ωB97M-V//ωB97X-D3(BJ) run on gas-phase dissociation Mo(NtBu)H2⁻ → MoH2⁻ + NtBu (remark: not checked against measurements) finished: 0 K dissociation energy = 4.45 eV
HSE run on interstitial H in amorphous In-Ga-Zn oxide (In:Ga:Zn = 2:2:1), 168-atom sample no. 7 (remark: a learned potential made the glass; not checked against measurements; the RPA puts such levels lower in energy) finished: position of the (+1/-1) defect level below the bottom of the conduction band (energetically most favourable site for each charge, hydride centres only at -1) = -0.87 eV, CTL (+1/-1) depth from the CBM, most stable site at each charge = -0.50 eV
ωB97X-D3(BJ) run on gaseous VF5, name: vanadium pentafluoride finished: zero-point energy = 0.351 eV, lowest normal-mode frequency (harmonic) = 103 cm⁻¹, ω_max (harmonic) = 834 cm⁻¹
PBEsol on HSE06 geometries run on sinoite (Si2N2O), (V_{N} + B_{Si}) complex, charge -1, spin 1/2, about C1 symmetry, nucleus: O with 1 B at 1.42 Å and 1 Si at 1.62 Å, 1.42 Å from the atom with the most spin (remark: this charge is never the stable one) finished: isotropic ¹⁷O HFCC = -53.8 MHz, anisotropic part b of the ¹⁷O hyperfine interaction (A∥ = a_iso + 2b) = -4.17 MHz, ¹⁷O C_Q = -6.13 MHz, ∫(ρ↑ − ρ↓) dV over the atom's Voronoi cell = 0.037 electrons